Simulation summary

Task: estimate the r2SCAN+rVV10 result for triclinic LuI2Br (P-1).
Answer: magnetic moment 0.0 μB/atom